{"formula": "tetragonal SnHfSr₂O₆", "sg": "P4/m", "xc": "DFT (r2SCAN)", "hole effective mass mh* harmonically averaged over directions [m0]": 1.138}
{"formula": "WMoSe2Te2", "sg": "P3m1", "case": "+1.5% uniaxial strain along [11-20]", "xc": "DFT (LDA)", "hole effective mass mh* harmonically averaged over directions [m0]": 1.068}